Computed values

Compound  Space group  Case  Method  Result
Ca-Pt-Ag-Ga compound Ca2Pt4AgGa3  P-4m2, tetragonal  neutral vacancy on the Pt sublattice (site 1 of 3), supercell of 30 atoms  optB88-vdW  density of states within about 0.4 eV of the Fermi level 0.395 states/eV per atom
Cu3SbTe2S2  P1, triclinic  -  PBEsol  density of states within about 0.4 eV of the Fermi level 0.417 states/eV per atom; energy of mixing from Cu3SbS4 and Cu3SbTe4 in the I-42m structure 15.47 meV/atom